CCSD(T)//ωB97X-D3(BJ) predicts that the reaction TeH(NiPr$_{2}$)(g) + e⁻ → TeH⁻(g) + NiPr$_{2}$(g) (remark: not checked against measurements) has a reaction threshold energy from thermochemistry at 0 K of -0.37 eV.